Simulation summary

formula, system, functional, internuclear distance of the scissile In–As bond to the leaving group [Å], imaginary frequency magnitude [cm^-1]
TS2 for aqueous In–As hydrolysis of In(OH)2(H2O)-AsH2 (InAs cluster model) by H2O, "no further explicit waters, etchant at 1 mol/L, hydrolysis; at this point: In-As breaks", B3LYP-D4/C-PCM, 3.485, 67